First-principles data

[rev-vdW-DF2] Ba2MgZnN [P4/mmm]: DOS within ~0.2 eV of E_F = 0.658 states/eV per atom
[hybrid DFT (HSE06)] WAl₂ intermetallic [P6₄22]: DOS within ~0.2 eV of E_F = 0.544 states/eV per atom
[DFT-PBEsol] MoRh6Sn [P4/mmm], -1% biaxial strain in the (001) plane: DOS within ~0.2 eV of E_F = 0.616 states/eV per atom, total energy per atom referenced to zero strain = 3.884 meV/atom, mean in-plane stress (negative in compression) = -4.345 GPa
[DFT-PBEsol] Nb₃Zr₂W₃ intermetallic [Immm], [100]–[001] shear strain: +2.4%: DOS within ~0.2 eV of E_F = 1.071 states/eV per atom, total energy per atom referenced to zero strain = 1.582 meV/atom, shear stress = 1.215 GPa
[DFT-PBEsol] CaEuFe4Si4 [Cmmm], -2% biaxial strain in the (010) plane: DOS within ~0.2 eV of E_F = 1.250 states/eV per atom, spin polarisation near the Fermi level = 0.72 %, largest local magnetic moment (spin contribution) = 6.550 Bohr magnetons, total energy per atom referenced to zero strain = 5.974 meV/atom, mean in-plane stress (negative in compression) = -3.157 GPa
[SCAN+rVV10] Co₄Pd₃Ni intermetallic [Immm]: DOS within ~0.2 eV of E_F = 0.644 states/eV per atom, spin polarisation near the Fermi level = -67.41 %, largest local magnetic moment (spin contribution) = 2.049 Bohr magnetons
[DFT-PBEsol] tantalum niobium silicide (TaNb₂Si₂) [P4/mbm], (110) in-plane biaxial strain of +0.8%: DOS within ~0.2 eV of E_F = 0.618 states/eV per atom, total energy per atom referenced to zero strain = 2.113 meV/atom, mean in-plane stress (negative in compression) = 3.065 GPa
[DFT (LDA)] Co₆PdCu intermetallic [Pmm2]: DOS within ~0.2 eV of E_F = 0.984 states/eV per atom, spin polarisation near the Fermi level = -64.97 %, largest local magnetic moment (spin contribution) = 1.596 Bohr magnetons
[mBEEF] YB6 [Pm-3m], +3% uniaxial strain along [111], other dimensions held: DOS within ~0.2 eV of E_F = 0.120 states/eV per atom, total energy per atom referenced to zero strain = 5.702 meV/atom, axial stress under uniaxial loading (tensile positive) = 6.354 GPa
[LAK] ZrS [P4/nmm]: DOS within ~0.2 eV of E_F = 0.674 states/eV per atom, average band velocity magnitude at E_F = 4.290 10⁵ m/s
[MS0] RuPd₃Ge₂Si₂ [P4mm], (001) in-plane biaxial strain of -0.75%: DOS within ~0.2 eV of E_F = 0.192 states/eV per atom, spin polarisation near the Fermi level = 17.71 %, largest local magnetic moment (spin contribution) = 0.560 Bohr magnetons
[rev-vdW-DF2+SOC] silver nickel vanadium sulfide (AgNi₂VS₄) [P4̄2m], (001) in-plane biaxial strain of +2%: DOS within ~0.2 eV of E_F = 0.796 states/eV per atom, largest local magnetic moment (spin contribution) = 0.493 Bohr magnetons, magnitude of the largest atomic orbital magnetic moment = 0.056 Bohr magnetons
[DFT (r2SCAN)] Cu₃Pd₃In₂SnSb [Pm], (001) in-plane biaxial strain of +1%: DOS within ~0.2 eV of E_F = 0.270 states/eV per atom, mean in-plane stress (negative in compression) = 1.794 GPa
[DFT-PBEsol] Zr3In2 [R-3m]: DOS within ~0.2 eV of E_F = 1.026 states/eV per atom
[SG4] W₅Ta intermetallic [P4/mmm], (001) in-plane biaxial strain of +1%: DOS within ~0.2 eV of E_F = 0.389 states/eV per atom, total energy per atom referenced to zero strain = 5.035 meV/atom, mean in-plane stress (negative in compression) = 5.106 GPa
[WC] hafnium tantalum vanadium carbide (Hf₅TaVC₃) [P3m1], 3 GPa: DOS within ~0.2 eV of E_F = 0.627 states/eV per atom, spin polarisation near the Fermi level = 3.70 %, largest local magnetic moment (spin contribution) = 0.981 Bohr magnetons